Computed values

| Formula | Symmetry | Method | Shear modulus [GPa] | Modulus of elasticity in tension [GPa] |
|---|---|---|---|---|
| CdCa₂Se₃ | P3m1, No. 156 | r2SCAN+rVV10 | 6 | 17 |
| V₅Tl₃O₁₄ | P31m, No. 157 | r2SCAN | 22 | 56 |
| Ca₂Sr₂BaF₁₀ | I4/mmm, No. 139 | r2SCAN | 34 | 88 |
| LuNaCl₄ | Pbcn, No. 60 | r2SCAN | 10 | 25 |
| HfZr2N3 | P-3m1 | r2SCAN | 161 | 403 |
| alpha-ThC₂ | - | r2SCAN | 52 | 136 |
| Ir₂LaB₂ | Fddd, No. 70 | r2SCAN | 60 | 163 |
| AlHf₂N MAX phase | P6₃/mmc, No. 194 | r2SCAN | 121 | 291 |
| MoYO₃ | Pnma, No. 62 | r2SCAN+U | 71 | 190 |
| BiCoS | P213 | r2SCAN+rVV10 | 79 | 194 |
| La2Au6Sn | P-3m1 | r2SCAN | 19 | 53 |
| Ni3PdGe4 | P21/m | r2SCAN | 64 | 169 |
| Sr₄LaO₁₀B₃ | Cm, No. 8 | r2SCAN | 33 | 87 |
| Sn₂Pd | I4₁/acd, No. 142 | LDA | 36 | 97 |
| Al₇AgSr₂ | P4mm, No. 99 | r2SCAN | 41 | 101 |
| WZnN₂ | P6₃mc, No. 186 | r2SCAN+rVV10 | 133 | 344 |
| In₁₇AuSe₂₇ | P1, No. 1 | r2SCAN+rVV10 | 14 | 36 |
| Sb2Te2S | R-3m | r2SCAN+rVV10 | 20 | 49 |
| Mg₄TeSe₂S | P4̄m2, No. 115 | r2SCAN+rVV10 | 16 | 44 |
| PdZrSi | Pnma, No. 62 | r2SCAN | 98 | 247 |
| CuBaS₃ | P2₁/c, No. 14 | r2SCAN | 21 | 54 |
| KSnAs | P63mc | r2SCAN+rVV10 | 20 | 49 |
| Ir2Si | Pnma | r2SCAN | 118 | 314 |
| PbSb2O6-type MnSb₂O₆ | - | r2SCAN | 59 | 155 |
| Sr3Pt2Zn3 | Cmcm | r2SCAN | 19 | 51 |
| MnCo3Ga2 | P4/nmm | r2SCAN | 97 | 248 |
| wolframite-type MoNiO₄ | - | r2SCAN | 41 | 112 |
| Cr2P5O16 | P2/c | r2SCAN | 44 | 101 |
| ordered Hf₂.₅Zr₀.₅N₂ | C2/m, No. 12 | r2SCAN | 108 | 278 |
| Ga₂Ni₂₁B₆ | Fm3̄m, No. 225 | r2SCAN | 91 | 244 |
| ZrCo₂Si | Fm3̄m, No. 225 | r2SCAN | 83 | 218 |
| Ba2Pd8As | Amm2 | r2SCAN | 35 | 93 |